Computed values

When SrAuCuGe₂ (strontium gold copper germanide) (space group I4̄m2, tetragonal) is calculated with rMS-RPBEl, the E_f is -0.46 eV/atom.
When NaLiMgSe2 (space group I-4m2) is calculated with DFT (PBEsol), the E_f is -1.13 eV/atom.
We ran DFT (r2SCAN) on the Ni-Cu-Al compound NiCuAl (space group Amm2, orthorhombic) and found that its E_f is -0.20 eV/atom.
We ran DFT (LDA) on HfPd2Al (space group P4/mmm) (remark: doubtful: it includes the strain energy of another functional's geometry) and found that its E_f is -0.82 eV/atom.
We ran hybrid DFT (HSE06) on TiNiSb (titanium nickel antimonide) (space group P4/nmm, tetragonal) and found that its E_f is -0.52 eV/atom.
When TaNbN2 (space group Amm2) is calculated with DFT (r2SCAN), the E_f is -1.28 eV/atom.
We ran GAM on Hf2CB (space group P4/nmm) and found that its E_f is -0.18 eV/atom.
When the Zr-Ir-In compound ZrIrIn₅ (space group P4/mmm, tetragonal) is calculated with hybrid DFT (HSE06) (remark: doubtful: it includes the strain energy of another functional's geometry), the E_f is -0.32 eV/atom.
When SrCaNb2B8 (space group Immm) is calculated with DFT (PBEsol), the E_f is -0.51 eV/atom.
We ran DFT (r2SCAN) on Zn2Ga (space group P-3m1) and found that its E_f is 0.06 eV/atom.
We ran DFT (r2SCAN) on Mg4Zn3O7 (space group I4/mmm) and found that its E_f is -2.40 eV/atom.
When MgSc2Cd (space group Fm-3m) is calculated with hybrid DFT (HSE06), the E_f is -0.20 eV/atom.
We ran DFT (r2SCAN) on BaTiWO₆ (barium titanium tungsten oxide) (space group P312, trigonal) and found that its E_f is -2.99 eV/atom.
We ran DFT (r2SCAN) on Pb4SnTe5 (space group I4/mmm) and found that its E_f is -0.46 eV/atom.
We ran hybrid DFT (HSE06) on SrSnAs (space group Cmcm) (remark: doubtful: it includes the strain energy of another functional's geometry) and found that its E_f is -0.61 eV/atom.
We ran PET-OMat-S (machine-learned potential) on CaLa₂Te₃ (calcium lanthanum telluride) (space group P3̄m1, trigonal) and found that its E_f is -1.61 eV/atom.